First-principles data

(101̄0)-oriented wurtzite MgSe surface (P6₃mc) | the study of adsorption in HSE06+D4 (starting from r²SCAN's structures) | H adsorption energy (HSE06+D4): 1.82 eV
Nb5N6 (P63/mcm), (10-12) surface | the study of adsorption in HSE06+D4 (starting from r²SCAN's structures) | H adsorption energy (HSE06+D4): -0.88 eV | S adsorption energy (HSE06+D4): -2.16 eV | HSE06-D4 adsorption energy of H relative to that of S: 1.28 eV